DFT results

1. Pt5CdAs in P4/mmm, structure optimized with r2SCAN: PBEsol + Boltzmann transport with a constant mean free path (remark: the same calculation in r2SCAN missed its lab check) apparent carrier concentration from the magnitude of the mean Hall coefficient at 295 K 1.15 ×10²² cm⁻³, Hall mobility per nm of mean free path at 295 K 3.63 cm²/Vs
2. gas-phase reaction Ta(nBu)Cl4 → TaCl4 + nBu: PBE0-D3(BJ) R(Ta-C_LG) in the reactant, LG = leaving group 2.134 Å, total Wiberg-Mayer bond order to the leaving ligand 0.91, inverse compliance constant of the breaking bond 202 N/m, q_Bader(leaving ligand) in the reactant -0.31 e, De (frozen fragment geometries) 322 kJ mol⁻¹
3. transfer of one HN(CH3)2 ligand from adsorbed Ti(HN(CH3)2)(NH) onto the N/Ti-terminated TiN(100) surface to leave adsorbed Ti(NH): rev-vdW-DF2 titanium-nitrogen distance in the activated complex (bond being broken) 3.61 Å, magnitude of the imaginary frequency at the transition state in the rigid-slab approximation 66 cm^-1, q_Bader(ads) at the TS 0.02 e, zero-point energy correction to the forward activation energy -0.06 eV
4. α-gallium nitride, (V_Ga–V_N) defect complex, spin magnetic moments of 0 and 1 μB in charge states 0 and -1, respectively: DD-r2SCAN total mass-weighted distortion ΔQ (0/-1) 8.15 amu^½ Å, max. atomic displacement, 0/-1 0.56 Å
5. zincite (zinc oxide), Au_Zn, defect charge -1, Au in a relaxed off-site position, scattering by free carriers excluded, 1e20 defects per cm³, mean over crystal directions: r2SCAN + T-matrix and Boltzmann transport (remark: this method missed its lab check on dopants that give free carriers; the defect's scattering is probably a little low) lattice thermal conductivity at room temperature with a boundary scattering length of 20 nm 8.33 W m⁻¹ K⁻¹, lattice thermal conductivity at room temperature with a boundary scattering length of 100 nm 13.1 W m⁻¹ K⁻¹, lattice thermal conductivity at room temperature with a boundary scattering length of 1000 nm 17.6 W m⁻¹ K⁻¹
6. dissociation of adsorbed HCl into adsorbed Cl and H on Cu(111): harmonic transition-state theory on RPBE//rev-vdW-DF2 200 °C forward rate constant, log10(k/s⁻¹) 8.1, 300 °C forward rate constant, log10(k/s⁻¹) 8.7, 400 °C forward rate constant, log10(k/s⁻¹) 9.2, 300 °C reverse rate constant per site at unit coverages, log10(k/s⁻¹) 4.1, log10 of the reactive sticking coefficient at 300 °C -5.3
7. amorphous In-Ga-Zn oxide (In:Ga:Zn = 10:1:1), O atom (bonded to 4 In; 2.72 Å from the defect) at an O vacancy (charge 0; the missing O was bonded to 4 In; nearest metals In at 1.9 Å, In at 2.1 Å, In at 2.3 Å, In at 2.3 Å and In at 3.4 Å): DFT-r2SCAN (remark: not checked against measurements; a learned potential made the glass; with the core hole its sign may differ) initial-state chemical shift of the O 1s binding energy from its mean in the defect-free film -0.01 eV, O 1s binding energy shift without final-state effects, relative to the same atom in the absence of the defect 0.14 eV
8. β-Si3N4(0001) surface with 6.0 NH2/nm² and 6.0 NH/nm², reaction N-SiH3* + NH2 → N-SiH2* + NH3 (hydrogen abstraction by a radical; following N-H* + SiH3(NiPr2) → N-SiH3* + HNiPr2; the grafted Si is bonded to one NH of the surface), 1.50 nm² surface cell: r2SCAN+rVV10 ΔZPE‡ relative to the adsorbed pre-reaction complex 0.00 eV, ΔE_ZPE of the TS, referenced to infinitely separated reactants 0.05 eV, ΔE_ZPE of reaction, separated products minus separated reactants 0.15 eV
9. amorphous In-Ga oxide (In:Ga = 3:1), Ga atom (bonded to 4 O; 3.49 Å from the defect) at an O vacancy (charge +2; the missing O was bonded to 3 In and 1 Ga; nearest metals In at 2.4 Å, In at 2.4 Å, In at 2.7 Å, Ga at 3.0 Å and Ga at 3.5 Å): HSE06 on r2SCAN geometries (remark: such values missed their lab check; a learned potential made the glass; includes a lasting rearrangement of the glass) C_Q(⁷¹Ga) 17.8 MHz
10. substitutional Si_(1−x)Bi_x (Fd-3m, x = 3.12%, [Bi] = 1.5×10²¹ cm⁻³), periodic charge-neutral doping, pristine r2SCAN lattice constants: DFT-r2SCAN average linear lattice strain if the cell were allowed to relax 0.714 %, doping-induced linear strain coefficient β (ε = βN) 4.61 Å^3
11. adsorbate-free α-Al2O3(0001), ordered monolayer of the phosphonic acid C11H25O3P (R-PO(OH)2 → RPO3H* + H*, R = undecyl, H* on a surface anion), 3.41 molecules/nm², 2 per cell: BEEF-vdW on rev-vdW-DF2 geometries (remark: this kind of calculation missed its lab check; such changes were mostly too negative; protons moved, so the layer isn't quite the equation's product; includes a rearrangement of the surface) coating-induced vacuum level shift without band bending 0.16 eV
12. amorphous InGaZnO4 with a low mass density of 5.53 g cm⁻³, In atom (bonded to 6 O; to 5 O without the defect; 2.69 Å from the defect) at interstitial H (charge +1; as a hydroxyl; nearest metals Zn at 2.6 Å, In at 2.7 Å, In at 2.8 Å, Ga at 3.2 Å and Ga at 3.2 Å): HSE06 on r2SCAN geometries (remark: such values missed their lab check, which had only other elements; a learned potential made the glass; includes a lasting rearrangement of the glass) ¹¹⁵In nuclear quadrupole coupling constant (C_Q) -348 MHz
13. exchange reaction Al(C2H5)3(g) + Si2H6(g) → AlH(C2H5)2(g) + CH3CH2SiH2SiH3(g): transition-state theory with Eckart tunneling on PW6B95-D3(BJ)//ωB97X-D3(BJ) (remark: not checked against measurements) log10(k∞/cm³ molecule⁻¹ s⁻¹) at 100 °C -25.6, log10(k∞/cm³ molecule⁻¹ s⁻¹) at 200 °C -23.4, log10(k∞/cm³ molecule⁻¹ s⁻¹) at 300 °C -21.9, log10(k∞/cm³ molecule⁻¹ s⁻¹) at 400 °C -20.9
14. solid Zr(C8H16NO)4 (C8H16NO has SMILES CC(C)N=C([O-])C(C)(C)C), molecular crystal, space group Cc, 2 formula units per primitive cell: rev-vdW-DF2 average zirconium–oxygen bond length 2.219 Å, average zirconium–nitrogen bond length 2.314 Å, shortest nonbonded H...H distance between molecules 2.21 Å, min. intermol. C-H dist. 2.84 Å, shortest nonbonded C...C distance between molecules 3.50 Å
15. molybdenite (molybdenum disulfide) in P6_3/mmc, P_i: DD-RSH-CAM nearest-neighbor P-S distance (charge state 0) 1.92 Å, nearest-neighbor P-S distance (charge state -1) 1.89 Å
16. low-cristobalite SiO2(101) carrying 4.9 single silanol (≡Si–OH) sites per nm², etch step (*O)3Si(NH2) + HF(g) + H2O(g) → (*O)3SiF + H2O(g) + NH3(g) (HF replacing NH2, with H2O as the proton's relay), 1.63 nm² supercell: transition-state theory on r2SCAN+rVV10 (remark: this method missed its lab check on barriers; the products lie above the transition state) log₁₀[k(25 °C)/s⁻¹] for reaction from the adsorbed complex 3.3, log₁₀[k(250 °C)/s⁻¹] for reaction from the adsorbed complex 6.7, log₁₀[k(600 °C)/s⁻¹] for reaction from the adsorbed complex 8.4